First-principles data

Formula	Space group	System	Theory	Substitution energy [eV]
Mg4AlSb	R-3m	Li substituting for Mg (10-fold site), 1 in 16	PET-OMat-S (machine-learned potential)	-0.2